First-principles data

With r²SCAN, we obtain for ScMoB₂ (Amm2) a plasma energy of 4.47 eV, a root mean square (RMS) electron velocity on the Fermi surface of 4.97 ×10⁵ m/s, a ρ0λ product of 12.8 ×10⁻¹⁶ Ω m², a ħω_p,min of 2.55 eV, a ħω_p (max) of 6.49 eV and a figure of merit ρλ along the optimal transport axis of 6.09 ×10⁻¹⁶ Ω m². Calculations on ZrTi₄N₆ (Cmcm) with r²SCAN yield a 4d-projected electron count per Zr site in the occupied bands of 2.1, a mean energy of the filled zirconium 4d states measured from the Fermi level of -4.67 eV, a 3d-projected electron count per Ti site in the occupied bands of 2.3, a mean energy of the filled titanium 3d states measured from the Fermi level of -4.32 eV, a 2p-projected electron count per N site in the occupied bands of 4.2 and a mean energy of the filled nitrogen 2p states measured from the Fermi level of -4.60 eV. With r²SCAN, we obtain for Mo3B2 (P4/mbm) a 4d-projected electron count per Mo site in the occupied bands of 5.1, a mean energy of the filled molybdenum 4d states measured from the Fermi level of -3.63 eV, a 2p-projected electron count per B site in the occupied bands of 2.5 and a mean energy of the filled boron 2p states measured from the Fermi level of -4.70 eV. Calculations on Mg₃RhZn₈ (R3m) with r²SCAN yield a plasma energy of 3.92 eV, a root mean square (RMS) electron velocity on the Fermi surface of 6.69 ×10⁵ m/s, a ρ0λ product of 23.8 ×10⁻¹⁶ Ω m², a ħω_p,min of 3.84 eV, a ħω_p (max) of 4.06 eV and a figure of merit ρλ along the optimal transport axis of 20.3 ×10⁻¹⁶ Ω m².